Computed values

Q: What does PBEsol give for Lu2PdAg (P4/mmm, No. 123)?
A: The density of states within about 0.2 eV of the Fermi level is 0.642 states/eV per atom, the shear modulus (Hill average) is 36.93 GPa, the Young's modulus (Hill average) is 98.10 GPa, the elastic constant C11 is 141.7 GPa, the elastic constant C12 is 71.75 GPa and the elastic constant C13 is 77.40 GPa.

Q: What does PBEsol give for CuAl (P4/mmm)?
A: The density of states within about 0.2 eV of the Fermi level is 0.274 states/eV per atom and the mean Fermi velocity is 9.670 10⁵ m/s.